Formula, Space group, Case, Theory, Electron effective mass [m_e]
CsRbClI, R3m, -, PBE, 0.39
Cd3SeTe2, Imm2, -, PBEsol, 0.05
Ge3Si3N8, R3, +0.75% uniaxial deformation along [0001], PBEsol, 0.35
high-temperature clinoenstatite (MgSiO3), C2/c, +1.5% biaxial strain in the (001) plane, PBE, 0.43